Simulation summary

Compound, System, Method, Remark, Result
amorphous Ga-Zn-O with Ga:Zn = 5:1, "Ga atom (neighbours O at 1.84, 1.84 and 1.94 Å; H at 1.54 Å; nearest metal Ga at 2.96 Å; 1.54 Å from the defect) at an O vacancy holding one H (charge -1; as H on metal; the missing O was bonded to 3 Ga; nearest metals Ga at 1.8 Å, Ga at 1.8 Å, Ga at 1.9 Å, Zn at 3.6 Å and Ga at 3.6 Å)", LAK on r²SCAN geometries, such values missed their lab check; a learned potential made the glass; metals trap two of the electrons, ⁷¹Ga quadrupolar coupling constant C_Q -32.1 MHz; ηQ 0.64
amorphous Ga-Zn oxide (Ga:Zn = 2:1), "Ga atom (bonded to 4 O; 3.73 Å from the defect) at an O vacancy holding two H (charge 0; as two H on metals; the missing O was bonded to 2 Ga and 2 Zn; nearest metals Ga at 2.2 Å, Ga at 2.4 Å, Zn at 2.5 Å, Zn at 2.6 Å and Ga at 3.6 Å)", HSE06 on r²SCAN geometries, "such values missed their lab check; a learned potential made the glass; the sign means little, as η is near 1", ⁷¹Ga quadrupolar coupling constant C_Q 19.0 MHz
amorphous Ga-Zn-O with Ga:Zn = 1:1, "Ga atom (bonded to 4 O at 1.82 to 1.88 Å) (the higher in coupling of 2 such), defect-free, melt-quenched sample 7", r²SCAN with semicore states, such values missed their lab check; a learned potential made the glass, ⁷¹Ga quadrupolar coupling constant C_Q 27.1 MHz
amorphous Ga-Zn oxide (Ga:Zn = 1:2), "Ga atom (bonded to 4 O; 2.50 Å from the defect) at interstitial H (charge -1; as H on metal; nearest metals Zn at 1.6 Å, Zn at 1.7 Å, Ga at 2.5 Å, Zn at 2.9 Å and Zn at 2.9 Å)", LAK on r²SCAN geometries, such values missed their lab check; a learned potential made the glass; usually not the lowest form at this charge; includes a lasting rearrangement of the glass, ⁷¹Ga quadrupolar coupling constant C_Q 11.5 MHz
amorphous In-Ga oxide (In:Ga = 1:5), "Ga atom (bonded to 4 O; to 5 O without the defect; 2.24 Å from the defect) at an O vacancy holding one H (charge +1; as H on metal; the missing O was bonded to 3 Ga; nearest metals Ga at 2.0 Å, Ga at 2.1 Å, Ga at 2.2 Å, In at 3.5 Å and In at 3.7 Å)", LAK on r²SCAN geometries, "such values missed their lab check; a learned potential made the glass; the sign means little, as η is near 1", ⁷¹Ga quadrupolar coupling constant C_Q 19.7 MHz
a-Ga2O3, "Ga atom (bonded to 5 O; 3.53 Å from the defect) at interstitial H (charge +1; as a hydroxyl; nearest metals Ga at 2.5 Å, Ga at 2.5 Å, Ga at 2.7 Å, Ga at 2.9 Å and Ga at 3.1 Å)", r2SCAN, such values missed their lab check; a learned potential made the glass, ⁷¹Ga quadrupolar coupling constant C_Q 26.1 MHz; ηQ 0.04
amorphous oxide with a metal composition of In:Ga:Zn = 2:3:1, "Ga atom (bonded to 4 O at 1.84 to 1.88 Å) (the higher in coupling of 2 such), defect-free, melt-quenched sample 7", r²SCAN with semicore states, such values missed their lab check; a learned potential made the glass, ⁷¹Ga quadrupolar coupling constant C_Q -15.1 MHz
amorphous In-Ga-Zn oxide (In:Ga:Zn = 2:1:2), "Ga atom (bonded to 4 O; 3.54 Å from the defect) at an O vacancy (charge +2; the missing O was bonded to 2 In and 1 Zn; nearest metals In at 2.2 Å, In at 2.3 Å, Zn at 2.5 Å, Zn at 2.9 Å and Ga at 3.5 Å)", HSE06 on r²SCAN geometries, such values missed their lab check; a learned potential made the glass, ⁷¹Ga quadrupolar coupling constant C_Q 25.0 MHz
amorphous In-Ga-Zn oxide (In:Ga:Zn = 1:4:1), "Ga atom (bonded to 4 O at 1.85 to 1.86 Å), defect-free, quenched sample 6", r²SCAN with semicore states, such values missed their lab check; a learned potential made the glass, ⁷¹Ga quadrupolar coupling constant C_Q -12.0 MHz
amorphous oxide with a metal composition of In:Ga:Zn = 3:2:1, "Ga atom (bonded to 6 O at 1.88 to 2.25 Å), defect-free, melt-quenched sample 5", LAK on r²SCAN geometries, such values missed their lab check; a learned potential made the glass, ⁷¹Ga quadrupolar coupling constant C_Q -14.8 MHz
amorphous InGaZnO4 quenched at 3 K/ps, "Ga atom (bonded to 5 O; 3.80 Å from the defect) at interstitial H (charge -1; as H on metal; nearest metals In at 1.8 Å, Zn at 2.5 Å, Ga at 2.9 Å, In at 3.1 Å and Ga at 3.1 Å)", HSE06 on r²SCAN geometries, such values missed their lab check; a learned potential made the glass; usually not the lowest form at this charge; includes a lasting rearrangement of the glass, ⁷¹Ga quadrupolar coupling constant C_Q 10.9 MHz
amorphous oxide with a metal composition of In:Ga:Zn = 3:1:1, "Ga atom (with a share of the trapped electrons; neighbours O at 1.90, 1.91, 2.09 and 2.21 Å; nearest metal In at 2.65 Å; 1.59 Å from the defect) at an O vacancy (charge 0; the missing O was bonded to 1 In and 2 Ga; nearest metals In at 1.5 Å, Ga at 1.6 Å, Ga at 2.4 Å, Zn at 2.7 Å and In at 3.4 Å)", HSE06 on r²SCAN geometries, such values missed their lab check; a learned potential made the glass, ⁷¹Ga quadrupolar coupling constant C_Q 20.2 MHz; ηQ 0.21
amorphous oxide with a metal composition of In:Ga:Zn = 1:3:2, "Ga atom (neighbours O at 1.86, 1.87 and 1.89 Å; H at 1.60 Å; nearest metal Zn at 2.92 Å; 1.6 Å from the defect) at an O vacancy holding one H (charge -1; as H on metal; the missing O was bonded to 2 Ga and 2 Zn; nearest metals Ga at 1.8 Å, Zn at 2.2 Å, Ga at 2.4 Å, Zn at 3.3 Å and Ga at 3.6 Å)", r2SCAN, "such values missed their lab check; a learned potential made the glass; metals trap two of the electrons, and in HSE06 such forms are almost never as stable as charge +1", ⁷¹Ga quadrupolar coupling constant C_Q 14.5 MHz; ηQ 0.58
amorphous oxide with a metal composition of In:Ga:Zn = 3:1:2, "Ga atom (with a share of the trapped electrons; neighbours O at 1.87, 1.88 and 1.91 Å; nearest metal In at 2.73 Å; 2.6 Å from the defect) at interstitial H (charge -1; as a hydroxyl; nearest metals Ga at 2.6 Å, In at 2.7 Å, In at 2.7 Å, Zn at 2.8 Å and Zn at 2.8 Å)", LAK on r²SCAN geometries, "such values missed their lab check; a learned potential made the glass; metals trap two of the electrons, and in HSE06 such forms are almost never as stable as charge +1; includes a lasting rearrangement of the glass", ⁷¹Ga quadrupolar coupling constant C_Q 17.6 MHz; ηQ 0.40
amorphous In-Ga-O with In:Ga = 1:2, "Ga atom (bonded to 4 O at 1.80 to 1.90 Å) (the 4th highest in coupling of 5 such), defect-free, melt-quenched sample 6", r²SCAN with semicore states, such values missed their lab check; a learned potential made the glass, ⁷¹Ga quadrupolar coupling constant C_Q -17.5 MHz
amorphous In-Ga-O with In:Ga = 1:1, "Ga atom (bonded to 4 O at 1.86 to 1.89 Å) (the higher in coupling of 2 such), defect-free, melt-quenched sample 5", LAK on r²SCAN geometries, such values missed their lab check; a learned potential made the glass, ⁷¹Ga quadrupolar coupling constant C_Q -11.0 MHz